{"formula": "the gas-phase dissociative electron attachment e⁻ + Ru(CO)3 → Ru(CO)2⁻ + CO", "xc": "ωB97M-V//ωB97X-D3(BJ)", "remark": "not checked against measurements", "thermochemical reaction threshold ΔE(0 K) [eV]": 0.35}
{"formula": "dissociative ionization of gaseous GaFCl2 into GaCl2 + F⁺ + 2 e⁻ by electron impact", "xc": "CCSD(T)//ωB97X-D3(BJ)", "remark": "not checked against measurements", "thermochemical reaction threshold ΔE(0 K) [eV]": 22.61}
{"formula": "4H-silicon carbide", "case": "nearest-neighbor V_C–H_i pair, lowest formation energy configuration for each q", "xc": "r2SCAN", "remark": "not checked against measurements", "relaxation volume for q = +1, EF at the VBM [Å³]": 1.6, "defect relaxation volume in charge state +1 at EF = E_CBM [Å³]": 2.0, "∂E^f/∂ε_biax, (001) plane, tensile ε > 0, q = +1, EF = VBM [meV/%]": 32, "strain derivative of the defect formation energy for uniaxial stress along [100] (tensile strain positive), charge state +1, EF at the VBM, minimum over defect orientations [meV/%]": -17, "max ∂E_form/∂ε for [100] uniaxial stress, tension positive, maximum taken over orientations, charge state q = +1, εF = VBM [meV/%]": 72}
{"formula": "amorphous InGaZnO4", "case": "O atom (bonded to 1 In, 1 Ga and 2 Zn; to 2 In, 1 Ga and 1 Zn without the defect; 2.69 Å from the defect) at interstitial H (charge -1; as a hydroxyl; nearest metals Zn at 2.4 Å, Ga at 2.7 Å, In at 2.8 Å, In at 2.9 Å and Zn at 3.3 Å)", "xc": "r2SCAN", "remark": "not checked against measurements; a learned potential made the glass; metals trap two of the electrons, and in HSE06 such forms are almost never as stable as charge +1; includes a lasting rearrangement of the glass; without the cell's charged background, about 0.2 eV higher per unit of positive charge; with the core hole its sign may differ", "initial-state O 1s binding energy relative to the average for oxygen in the defect-free film [eV]": -0.03, "initial-state ΔBE(O 1s) vs. the same atom without the defect [eV]": -0.07}
{"formula": "gas-phase reaction B(NEtMe)3 → B(NHMe)(NEtMe)2 + C2H4", "xc": "CCSD(T)//PBE0-D3(BJ)", "remark": "not checked against measurements", "reaction enthalpy at 298 K [kJ mol⁻¹]": 73.5}
{"formula": "AlCu", "sg": "C2/m, monoclinic", "case": "randomly distributed Cu_Al substitutional defects, concentration 6% on the aluminum sublattice, 3.0 per 100 sites overall, frozen ions, orientationally averaged", "xc": "r²SCAN + Kubo-Greenwood on PBEsol geometries", "remark": "not checked against measurements; may be somewhat high, as the method gives the perfect crystal a resistivity too", "ρ_res [uOhm cm]": 6.7, "specific residual resistivity of the defects ρ0/c [μΩ cm per % of sites]": 2.2}
{"formula": "Pb adatom on a free-standing 1H-MoS2 monolayer with a V_S2 column vacancy (top and bottom S of the same column missing)", "case": "at the saddle point for penetration through the sheet", "xc": "r²SCAN+rVV10", "out-of-plane distance from the center plane of the sheet [Å]": 0.75, "Bader charge on the Pb atom [e]": 0.11, "Hirshfeld spin moment of Pb [Bohr magnetons]": 0.00, "net spin magnetization [Bohr magnetons]": 0, "shortest lead–molybdenum distance [Å]": 2.59, "energy penalty for distorting the sheet [eV]": 4.92}
{"formula": "Sn substituting for Ti at the head-to-tail 90° (101) domain wall in tetragonal PbTiO3", "case": "charge state 0, defect at fractional coordinates (0.5, 0.5, 0.5) of the nonpolar parent cell, one defect per 89 Å² of domain wall", "xc": "PBEsol on r²SCAN+rVV10 geometries", "remark": "not checked against measurements; a lower bound", "overall DW propagation barrier across the defect site (easier direction) [eV]": 0.177, "overall energy barrier for the domain wall to pass the defect, harder direction [eV]": 0.177, "barrier to domain-wall motion in the defect-free reference, same wall area [eV]": 0.047}
{"formula": "Hf(NCO)⁻ formation through loss of neutral NCO in DEA to gaseous Hf(NCO)2", "xc": "B2GP-PLYP-D3(BJ)//ωB97X-D3(BJ)", "remark": "not checked against measurements", "thermochemical reaction threshold ΔE(0 K) [eV]": 5.10}
{"formula": "a free-standing (001) film of 4 cation layers cut from polar orthorhombic (Pca21) HfO2", "case": "polar axis c, with 1 × (OH⁻ added on the positive face and H⁺ added on the negative face) per 26 Å² cell", "xc": "r²SCAN+rVV10", "remark": "not checked against measurements; sensitive to the arrangement of H; the k-mesh can miss a band edge", "ionisation energy EI on the P+ side [eV]": 6.36, "ionization potential (IP) of the negative polar face [eV]": 6.38, "electron affinity of the positive polar surface [eV]": 2.48, "electron affinity χ of the negatively poled surface [eV]": 2.50, "computed electronic band gap (counting any surface states) [eV]": 3.88}
{"formula": "reaction step from Al(CH3)3* and MoO2Cl2* to Al(CH3)3Cl* and MoO2Cl* on the Mo(110) facet", "xc": "harmonic transition-state theory on RPBE//rev-vdW-DF2", "remark": "only an estimate, as no saddle converged", "log₁₀(k1/s⁻¹), forward step, per site with θ = 1 for each adsorbed reactant, T = 200 °C": 2.6, "log₁₀(k1/s⁻¹), forward step, per site with θ = 1 for each adsorbed reactant, T = 300 °C": 4.4, "log₁₀(k1/s⁻¹), forward step, per site with θ = 1 for each adsorbed reactant, T = 400 °C": 5.7}
{"formula": "Si2N2O", "sg": "Cmc21", "case": "Al on Si's site next to a vacancy of O, charge -1, atom: N with 2 Si at 1.69 Å and 1 Al at 1.85 Å, 1.9 Å from the defect", "xc": "PBEsol ΔSCF on r²SCAN geometries", "remark": "such values missed their lab check", "change in nitrogen 1s binding energy from its perfect-crystal value [eV]": -1.51}
{"formula": "a 6-layer stack of H-MoTe2 in AbA BcB CaC AbA BcB CaC stacking", "case": "sites lettered from the bottom, anions in capitals", "xc": "optB86b-vdW", "remark": "not checked against measurements", "interlayer spacing between layers 1 and 2 from the bottom (nearest atomic planes) [Å]": 3.446, "interlayer spacing between layers 2 and 3 from the bottom (nearest atomic planes) [Å]": 3.450, "interlayer spacing between layers 3 and 4 from the bottom (nearest atomic planes) [Å]": 3.451, "interlayer spacing between layers 4 and 5 from the bottom (nearest atomic planes) [Å]": 3.450, "interlayer spacing between layers 5 and 6 from the bottom (nearest atomic planes) [Å]": 3.448}
{"formula": "α-cristobalite SiO2(101) with 4.9 single silanols per nm²", "case": "reaction O-GaMe2* → O-Ga(CH2)* + CH4 (hydrogen transfer between ligands; following O-H* + GaMe3 → O-GaMe2* + CH4; the grafted Ga is bonded to one O and one OH of the surface), 1.63 nm² cell", "xc": "r²SCAN+rVV10", "qB(reacting Ga, TS) [e]": 1.58, "qB(reacting H, TS) [e]": 0.26}
{"formula": "amorphous In-Ga-Zn oxide (In:Ga:Zn = 1:1:4)", "case": "Zn atom (neighbours O at 1.95, 1.96 and 2.00 Å; H at 1.58 Å; nearest metal Zn at 2.81 Å; 1.58 Å from the defect) at an O vacancy holding one H (charge -1; as H on metal; the missing O was bonded to 4 Zn; nearest metals Zn at 1.5 Å, Zn at 1.7 Å, In at 2.1 Å, Zn at 2.7 Å and Zn at 3.3 Å)", "xc": "HSE06 on r²SCAN geometries", "remark": "such values missed their lab check; a learned potential made the glass; it may ionize in a larger cell; metals trap two of the electrons, and in HSE06 such forms are almost never as stable as charge +1; the sign means little, as η is near 1", "electric quadrupole interaction constant C_Q(⁶⁷Zn) [MHz]": -14.9, "asymmetry parameter η of the electric field gradient tensor": 0.97}
{"formula": "La-substituted BaTiO3 perovskite (2 La replacing Ba, 1 Ba vacancy, 8-f.u. cell)", "case": "minimum-energy configuration among those examined, no residual stress, sp. gr. Cm", "xc": "PBEsol", "remark": "not checked against measurements", "wavenumber of the lowest-lying optic mode at the Brillouin-zone centre (39-atom cell, no LO–TO splitting) [cm^-1]": 67, "highest optic-mode wavenumber at the Brillouin-zone centre (cell of 39 atoms, LO–TO splitting omitted) [cm^-1]": 795}